Calculations on a Zn atom (bonded to 4 O; 2.74 Å from the defect) at an O vacancy holding one H (charge -1; as H on metal; the missing O was bonded to 2 In and 2 Zn; nearest metals In at 2.0 Å, Zn at 2.0 Å, In at 2.5 Å, Zn at 2.8 Å and Ga at 3.6 Å) in amorphous InGaZnO4 (a-InGaZnO4) with LAK on r²SCAN geometries (remark: such values missed their lab check; a learned potential made the glass; it may ionize in a larger cell; metals trap two of the electrons, and in HSE06 such forms are almost never as stable as charge +1) yield a ⁶⁷Zn C_Q of 26.7 MHz.